First-principles data

Cl substituting Co at the Σ3 (112)[11̄0] symmetric tilt GB in Fm3̄m fluorite CoSi₂, Co substitutional site, 1.1 Å off the boundary plane, 1 solute/1.04 nm² / r2SCAN (remark: not checked against measurements) / E_seg vs. substitutional solute in bulk CoSi₂ (E_seg < 0: segregation favored) -0.38 eV